Computed values

| Crystal | Symmetry | Theory | L* | a* | b* value | CIELAB chroma C* |
|---|---|---|---|---|---|---|
| monoclinic SrMg<sub>3</sub>Pd intermetallic | P2<sub>1</sub>/m | r2SCAN | 89 | 1 | 7 | 7 |
| orthorhombic Sn<sub>2</sub>Se<sub>2</sub>S | Immm | r2SCAN+rVV10 | 71 | -1 | 2 | 2 |
| hexagonal CaY<sub>3</sub> intermetallic | P-6m2 | r2SCAN | 79 | 1 | -4 | 4 |
| tetragonal Cu<sub>3</sub>Ag<sub>4</sub> intermetallic | I4mm | r2SCAN | 90 | 4 | 13 | 14 |
| cubic CaLaInGa intermetallic | F-43m | r2SCAN | 86 | -4 | 0.00 | 4 |
| hexagonal scandium vanadium boride (ScVB<sub>4</sub>) | P6/mmm | r2SCAN | 80 | -1 | 7 | 7 |
| LaCu2SiP | I4mm | r2SCAN | 74 | 1 | -3 | 3 |
| monoclinic Ni<sub>2</sub>Cu<sub>2</sub>AuZn<sub>2</sub> intermetallic | C2/m | r2SCAN | 81 | -1 | -1 | 1 |
| monoclinic yttrium arsenide (Y<sub>6</sub>As<sub>5</sub>) | C2/m | r2SCAN+rVV10 | 67 | -3 | 3 | 4 |
| tetragonal Hf<sub>2</sub>TaPd intermetallic | P4/mmm | r2SCAN | 83 | -2 | 9 | 9 |
| tetragonal cobalt ruthenium sulfide (CoRuS<sub>2</sub>) | P-4m2 | r2SCAN+rVV10 | 75 | -2 | 4 | 5 |
| hexagonal vanadium platinum nitride (V<sub>2</sub>PtN) | P6<sub>3</sub>/mmc | r2SCAN | 86 | -4 | 9 | 10 |
| tetragonal Sr<sub>2</sub>Au<sub>4</sub>ZnIn<sub>3</sub> intermetallic | P-4m2 | r2SCAN | 87 | 0.00 | 3 | 3 |
| orthorhombic cesium gallium telluride (Cs<sub>3</sub>GaTe<sub>4</sub>) | Imm2 | r2SCAN+rVV10 | 49 | -3 | 2 | 4 |
| orthorhombic barium palladium arsenide (Ba<sub>3</sub>Pd<sub>4</sub>As<sub>4</sub>) | Pmmm | r2SCAN | 66 | -3 | -1 | 3 |
| tetragonal yttrium ruthenium gallium germanide (Y<sub>2</sub>RuGa<sub>4</sub>Ge<sub>2</sub>) | I4/mmm | r2SCAN | 74 | 1 | 3 | 4 |